[r²SCAN+rVV10] unsupported 5-cation-layer Hf0.5Zr0.5O2 (111) slab cleaved from the monoclinic P21/c phase, Hf and Zr in alternate planes, with 4 × (O replaced by 2 F) on each face per 49 Å² cell (remark: not checked against measurements): magnitude of the difference between its faces' vacuum levels = 0.01 eV
[PBEsol on r²SCAN+rVV10 geometries] a free-standing (-101) film of 8 cation layers cut from monoclinic (P21/c) HfO2, with 3 H2O taken up on each face per 35 Å² cell (remark: not checked against measurements; sensitive to the arrangement of H): magnitude of the difference between its faces' vacuum levels = 0.01 eV
[LDA on r²SCAN+rVV10 geometries] a free-standing (100) film of 8 cation layers cut from rock salt (Fm-3m) GaN, 2×2 cell, with 2 H2O taken up on each face per 36 Å² cell (remark: not checked against measurements; it may have no barrier to the lower form; sensitive to the arrangement of H; only metastable): magnitude of the difference between its faces' vacuum levels = 0.00 eV